Crystal; Space group; Theory; Result
Rh2PdSn4; R-3m; r2SCAN; "interband imaginary permittivity ε″ at 3 eV 14; interband imaginary permittivity ε″ at 5 eV 8.1"
Y3Pt4Ga2; No. 12; r2SCAN; "interband imaginary permittivity ε″ at 3 eV 11; interband imaginary permittivity ε″ at 5 eV 7.4"
CoSb2; Pnnm; r2SCAN; "interband imaginary permittivity ε″ at 0.5 eV 2.5; interband imaginary permittivity ε″ at 0.75 eV 3.4; interband imaginary permittivity ε″ at 1 eV 9.6; interband imaginary permittivity ε″ at 1.25 eV 14; interband imaginary permittivity ε″ at 1.5 eV 15; interband imaginary permittivity ε″ at 2 eV 22"
La2Pd3CuSb4; No. 115; r2SCAN; "interband imaginary permittivity ε″ at 0.5 eV 68; interband imaginary permittivity ε″ at 0.75 eV 37; interband imaginary permittivity ε″ at 1 eV 21; interband imaginary permittivity ε″ at 1.25 eV 15; interband imaginary permittivity ε″ at 1.5 eV 15; interband imaginary permittivity ε″ at 2 eV 18"
CaAgAl6; No. 123; r2SCAN; "interband imaginary permittivity ε″ at 0.5 eV 27; interband imaginary permittivity ε″ at 0.75 eV 37; interband imaginary permittivity ε″ at 1 eV 33; interband imaginary permittivity ε″ at 1.25 eV 27; interband imaginary permittivity ε″ at 1.5 eV 26; interband imaginary permittivity ε″ at 2 eV 37"
La3Sb2As; Immm; r2SCAN+rVV10; "interband imaginary permittivity ε″ at 3 eV 11; interband imaginary permittivity ε″ at 5 eV 9.3"
La4RhZn; No. 216; r2SCAN; "interband imaginary permittivity ε″ at 0.5 eV 118; interband imaginary permittivity ε″ at 0.75 eV 70; interband imaginary permittivity ε″ at 1 eV 56; interband imaginary permittivity ε″ at 1.25 eV 46; interband imaginary permittivity ε″ at 1.5 eV 35; interband imaginary permittivity ε″ at 2 eV 20"
ZrZnGa; No. 62; r2SCAN; "interband imaginary permittivity ε″ at 3 eV 16; interband imaginary permittivity ε″ at 5 eV 13"
La2Ni4PdSb3; P-4m2; r2SCAN; "interband imaginary permittivity ε″ at 3 eV 8.8; interband imaginary permittivity ε″ at 5 eV 9.0"
Ag6Zn5; No. 12; r2SCAN; "interband imaginary permittivity ε″ at 0.5 eV 74; interband imaginary permittivity ε″ at 0.75 eV 49; interband imaginary permittivity ε″ at 1 eV 36; interband imaginary permittivity ε″ at 1.25 eV 33; interband imaginary permittivity ε″ at 1.5 eV 25; interband imaginary permittivity ε″ at 2 eV 16"
Pd15InSn4; No. 123; r2SCAN; "interband imaginary permittivity ε″ at 3 eV 12; interband imaginary permittivity ε″ at 5 eV 5.3"
LiNi3Ge; No. 63; r2SCAN; "interband imaginary permittivity ε″ at 3 eV 10; interband imaginary permittivity ε″ at 5 eV 8.3"